With r²SCAN, we obtain for Ti2Li (I4/mmm) a resistivity times mean free path, ρλ (in the basal plane) of 18.62 10⁻¹⁶ Ω m² and a resistivity times mean free path, ρλ (along c) of 13.73 10⁻¹⁶ Ω m². Calculations on NaP3 (R-3m) with GGA-PBEsol yield a lowest optical phonon at the zone centre (negative if imaginary) of 55.37 cm⁻¹.